Calculated properties

In experiments on Nb on GaAs, the Schottky barrier for electrons is 0.77 eV (film, 1e+16 carriers per cm³, MOCVD-grown GaAs, metal deposited in UHV, I-V). Within r2SCAN with HSE06 band edges, a Nb/GaAs(001) stack (remark: this method failed a lab check: a barrier's change between two contacts on one III–V crystal; this method failed a lab check: a barrier's change between two nitrides or other such compounds on Si or Ge) is found to have a barrier height Φ_Bn of 0.63 eV and a barrier height Φ_Bp of 0.60 eV.